An isolated [2-1-10] wire in vacuum, 1.35 nm in diameter, of Al3Ir (space group P6_3/mmc) (40 atoms per repeat, as Al30Ir10) was studied in r2SCAN, where its N_broken/N_bulk for bonds no longer than 3.06 Å in the ideal cut equals 19 % and its fraction of undercoordinated atoms in the ideal bulk-cut structure equals 55 %.